Calculations on neutral nitrogen at an interstitial site (N_i) in Al3MnLa in Pm-3m (supercell size: 40 atoms, reference: pure elements) with r2SCAN+SOC yield a defect formation energy of -0.80 eV.
Calculations on Cu2NiSr(10-10) in R-3m (4.7 Å thick film) with WC yield a work function of 2.69 eV.
With GGA-PBEsol, we obtain for NaO3(010) in Imm2 (13.5 Å thick film) a surface energy of 0.50 J/m².
With PET-OMat-S (machine-learned potential), we obtain for In substituting for Ir (site 1 of 2) in Hf2MnFeIr2Al2 in P-4m2 (1 in 8) a substitution energy of 3.22 eV.
With SevenNet-0 (machine-learned potential), we obtain for CuAg3In4Te8 in Cm a volume of 34.3 Å³ per atom.
Calculations on the (001) surface of Au5Ag6Ga in Immm (17.9 Å film) with DFT-LDA yield a density of states within about 0.2 eV of the Fermi level of 0.264 states/eV per atom.
With r2SCAN meta-GGA, we obtain for a neutral sulfur-on-platinum antisite defect (S_Pt) in PtVS4 in C2/m (36-atom supercell) a density of states within about 0.4 eV of the Fermi level of 0.262 states/eV per atom, a spin polarisation near the Fermi level of 57.88 %, a net spin moment of the cell of 6.095 μB and a largest spin moment on one atom of 1.300 μB.
With HSE06 hybrid DFT, we obtain for Zn2Cd4Mg2PTe7 in R3m (middle one of the dopant pairs) a computed widest gap near the Fermi level of 1.773 eV and a computed gap between filled and empty levels of 0.000 eV.
Calculations on Ga substituting for Al (next to 3 Al, 3 Co, 3 Cu and 2 Ir) in IrCo2Cu2Al5 in C2/m (1 in 15) with GGA-PBEsol yield a density of states within about 0.4 eV of the Fermi level of 0.477 states/eV per atom.
With rVV10, we obtain for an isolated sheet of Mo2W3S10 in Cm (thickness 1 layer) an electron affinity of 4.27 eV.
Calculations on CuPd2Zr(100) in I4/mmm (7.9 Å thick film) with WC (remark: doubtful: it includes the strain energy of another functional's geometry) yield a surface energy of 2.15 J/m².
With DFT-LDA, we obtain for TiZr2N in Immm (remark: doubtful: it includes the strain energy of another functional's geometry) an energy of formation of -1.17 eV per atom.